Simulation summary

Q: What does r2SCAN+rVV10 give for the (100) surface of TlCuBiCl6 (C2) (13.8 Å film)?
A: The ionization potential is 7.02 eV.

Q: What does MACE-MPA-0+D3(BJ) (machine-learned potential) give for a sheet of Sn3PtS8 (R-3m) (1 layer)?
A: The energy of formation is -0.43 eV per atom.